DFT results

| Compound | System | Theory | Remark | Result |
|---|---|---|---|---|
| hydrogen-terminated Si(001)-2×1 surface, in-plane strain +3.0% (positive = tensile) | reaction SiCl2(g) + H* → SiHCl2* (insertion in a surface bond) at a surface Si atom, 2.51 nm² cell | transition-state theory on rev-vdW-DF2//r2SCAN+rVV10 | not checked against measurements | log10 of the number of barrier crossings per second per free site from the gas at 1 Torr, 400 °C 0.5; log10 of the number of barrier crossings per second per free site from the gas at 1 Torr, 600 °C 0.8; log10 of the number of barrier crossings per second per free site from the gas at 1 Torr, 800 °C 1.0; log10 of the number of barrier crossings per second per free site from the gas at 1 Torr, 1000 °C 1.2; log10 of the rate constant in s⁻¹ from the adsorbed state at 400 °C 7.1; log10 of the rate constant in s⁻¹ from the adsorbed state at 600 °C 8.3 |
| clean Si(001)-2×1, with its top two layers of Ge | reaction GeH4(g) → GeH3* + H* (dissociative adsorption) at the two atoms of one dimer (bare Ge and bare Ge), 2.36 nm² cell | transition-state theory on r2SCAN+rVV10 | this method missed its lab check on barriers | log10 of the number of barrier crossings per second per free site from the gas at 1 Torr, 400 °C 0.6; log10 of the number of barrier crossings per second per free site from the gas at 1 Torr, 600 °C 1.2; log10 of the number of barrier crossings per second per free site from the gas at 1 Torr, 800 °C 1.7; log10 of the number of barrier crossings per second per free site from the gas at 1 Torr, 1000 °C 2.0; log10 of the rate constant in s⁻¹ from the adsorbed state at 400 °C 7.3; log10 of the rate constant in s⁻¹ from the adsorbed state at 600 °C 8.5 |
| hydroxylated (0001) surface of α-quartz SiO2 with 9.7 geminal Si-OH groups per nm² | etch step (*O)Si(OH)3 + H2O(g) → *OH + Si(OH)4(g) (H2O breaking the last Si-O back bond, with a neighbouring group of the surface as the proton's relay; once the site has reacted with 1 H2O), 1.44 nm² cell | transition-state theory on HSE06-D3(BJ)//r2SCAN+rVV10 | r2SCAN+rVV10 missed its lab check on barriers; a higher saddle may lie on the way | decadic logarithm of the barrier-crossing frequency per vacant site in s⁻¹ from the gas at 1 Torr and 25 °C -19.7; decadic logarithm of the barrier-crossing frequency per vacant site in s⁻¹ from the gas at 1 Torr and 250 °C -10.9; decadic logarithm of the barrier-crossing frequency per vacant site in s⁻¹ from the gas at 1 Torr and 600 °C -6.1; log10 of the rate constant in s⁻¹ for reaction from the adsorbed state at 25 °C -18.7; log10 of the rate constant in s⁻¹ for reaction from the adsorbed state at 250 °C -5.7; log10 of the rate constant in s⁻¹ for reaction from the adsorbed state at 600 °C 1.3 |